First-principles data

DFT (PBEsol) predicts that the band of the O-H stretch of hydrogen-bonded OH bonded to Si (the lower in wavenumber of 2 such; one mode per cell) at the reacting site after the step O-H* + SiMe3(OMe) → O-SiMe2(OMe)* + CH4 on α-cristobalite SiO2(101) with 4.9 single silanols per nm² (1.6 nm² cell) (remark: not checked against measurements; the product may have lower forms; rough, from few k-points) has an infrared intensity per cell, sum of the two in-plane polarizations of 1100 km/mol.
r2SCAN+rVV10 gives the band of the bend of CH bonded to two C and Hf (the 5th highest in wavenumber of 6 such; 2 modes per cell) at the reacting site after the step Si-H* + HfCp(NMe2)3 → Si-Hf(C5H5)(NMe2)2* + HNMe2 on H-saturated Si(100)-2×1 (two H per dimer, one on each Si) (A_cell = 1.2 nm²) (remark: not checked against measurements; the product may have lower forms) an out-of-plane IR intensity per cell of 0.2 km/mol.